Calculated properties

Task: estimate the r2SCAN+rVV10 result for SnSrBa$_{2}$O (121) [No. 74] (outermost layer Ba (out of BaSr), subsurface Sr (out of BaSr) and Ba$_{2}$Sn$_{2}$O$_{2}$).
Answer: WF 2.53 eV